Mn3PtAu2Sb3 [P3m1] | DFT (PBE) | density of states within about 0.2 eV of the Fermi level 0.307 states/eV per atom | spin polarisation near the Fermi level 2.79 % | largest spin moment on one atom 4.117 μB
Sr2TiNbO6 [P4/mmm], (001) in-plane biaxial strain of -3% | DFT (PBEsol) | density of states within about 0.2 eV of the Fermi level 0.196 states/eV per atom | energy relative to the unstrained cell 31.56 meV/atom | mean in-plane stress, positive in tension -14.64 GPa
Ge3SiC2 [P3m1], at p = 1 GPa | GFN1-xTB (tight binding) | density of states within about 0.2 eV of the Fermi level 0.406 states/eV per atom
Pd4SiGe3 [Pm], at p = 5 GPa | TPSS | density of states within about 0.2 eV of the Fermi level 0.246 states/eV per atom
LaIrGe3 [I4mm], at p = 2 GPa | LDA (VWN) | density of states within about 0.2 eV of the Fermi level 0.316 states/eV per atom
L12 PtNi3 [Pm-3m] | vdW-DF-cx | density of states within about 0.2 eV of the Fermi level 1.652 states/eV per atom | mean Fermi velocity 2.539 10⁵ m/s | spin polarisation near the Fermi level -61.99 % | largest spin moment on one atom 0.668 μB
WNbS4 [P-6m2], fixed WVS4 cell | PBE+D3(BJ) | density of states within about 0.2 eV of the Fermi level 0.408 states/eV per atom
Ni6GaAl [P4/mmm], at 1.5 GPa | WC | density of states within about 0.2 eV of the Fermi level 0.926 states/eV per atom | spin polarisation near the Fermi level -33.58 % | largest spin moment on one atom 0.230 μB
PdAu2In3 [R3m], at p = 4 GPa | DFT (PBEsol) | density of states within about 0.2 eV of the Fermi level 0.400 states/eV per atom
tantalum diselenide, isolated sheet, in-plane uniaxial ε = +2%, ⊥ shortest lattice translation, other dimensions kept constant | WC | density of states within about 0.2 eV of the Fermi level 0.799 states/eV per atom | energy relative to the unstrained cell 4.086 meV/atom | uniaxial stress, positive in tension 1.966 N/m
Ta2VC3 [Immm], (001) in-plane biaxial strain of -1.2% | DFT (r2SCAN) | density of states within about 0.2 eV of the Fermi level 0.410 states/eV per atom | energy relative to the unstrained cell 6.667 meV/atom | mean in-plane stress, positive in tension -8.566 GPa
HfSi3C2Ge2 [Cmm2] | DFT (PBE) | density of states within about 0.2 eV of the Fermi level 0.278 states/eV per atom
rock-salt InSe [Fm-3m] | revTPSS | density of states within about 0.2 eV of the Fermi level 0.480 states/eV per atom | mean Fermi velocity 8.735 10⁵ m/s
RhCuAl4 [P4/mmm] | DFT (LDA) | density of states within about 0.2 eV of the Fermi level 0.457 states/eV per atom
VPdGe [P4/nmm] | rSCAN | density of states within about 0.2 eV of the Fermi level 0.915 states/eV per atom
L11 PtCo [R-3m] | SCAN | density of states within about 0.2 eV of the Fermi level 0.790 states/eV per atom | mean Fermi velocity 4.628 10⁵ m/s | spin polarisation near the Fermi level -60.59 % | largest spin moment on one atom 2.012 μB [experiment: PtCo (CuAuI type, P4/mmm): ordered moment 1.6 μB (for Co, atomically ordered)]
ScTe [P63/mmc] | revTPSS | density of states within about 0.2 eV of the Fermi level 0.504 states/eV per atom
HfSnSi [Fdd2], at p = 1.5 GPa | DFT (PBE) | density of states within about 0.2 eV of the Fermi level 0.340 states/eV per atom
Zr6CN3 [R3], (0001) in-plane biaxial strain of -1.5% | DFT (r2SCAN) | density of states within about 0.2 eV of the Fermi level 0.593 states/eV per atom | energy relative to the unstrained cell 8.858 meV/atom | mean in-plane stress, positive in tension -6.439 GPa
δ′-LiAl3 [Pm-3m], +1.5% uniaxial strain along [111] | DFT (LDA) | density of states within about 0.2 eV of the Fermi level 0.310 states/eV per atom | mean Fermi velocity 11.96 10⁵ m/s | energy relative to the unstrained cell 0.976 meV/atom | uniaxial stress, positive in tension 1.485 GPa
hcp Y [P63/mmc] | DFT (PBE) | density of states within about 0.2 eV of the Fermi level 1.996 states/eV per atom | mean Fermi velocity 2.557 10⁵ m/s
Pt2InAs [Pmn21] | DFT (PBE) | density of states within about 0.2 eV of the Fermi level 0.287 states/eV per atom
Cu2Te [Cmcm] | revPBE | density of states within about 0.2 eV of the Fermi level 0.107 states/eV per atom
fcc Ca [Fm-3m] | DFT (LDA) | density of states within about 0.2 eV of the Fermi level 1.196 states/eV per atom | mean Fermi velocity 3.418 10⁵ m/s | Drude plasma energy (mean over directions) 3.547 eV | resistivity times mean free path, ρλ (mean over directions) 12.30 10⁻¹⁶ Ω m²
TaWNbP3 [Cm] | LAK | density of states within about 0.2 eV of the Fermi level 0.346 states/eV per atom
PbZnSe2 [R-3m], fixed PbZnS2 cell | DFT (PBE) | density of states within about 0.2 eV of the Fermi level 0.081 states/eV per atom
SnNbGe2 [P-4m2] | DFT (PBEsol) | density of states within about 0.2 eV of the Fermi level 0.762 states/eV per atom | mean Fermi velocity 3.527 10⁵ m/s
CuCo2InO4 [C2/m], +2% (001) biaxial strain, out-of-plane dimension fixed | DFT (PBEsol) | density of states within about 0.2 eV of the Fermi level 0.476 states/eV per atom | mean in-plane stress, positive in tension 6.891 GPa
Ni4SiPd3 [Pm], no spin | DFT (r2SCAN) | density of states within about 0.2 eV of the Fermi level 1.207 states/eV per atom
dicobalt carbide [Pnnm], shear strain of +3% between the [001] and [010] directions | DFT (LDA) | density of states within about 0.2 eV of the Fermi level 0.886 states/eV per atom | energy relative to the unstrained cell 2.572 meV/atom | shear stress 3.123 GPa
NbMoS3Se, isolated sheet | DFT (PBEsol) | density of states within about 0.2 eV of the Fermi level 0.574 states/eV per atom
ZrWS4 [P-6m2] | DFT (LDA) (remark: doubtful) | density of states within about 0.2 eV of the Fermi level 0.184 states/eV per atom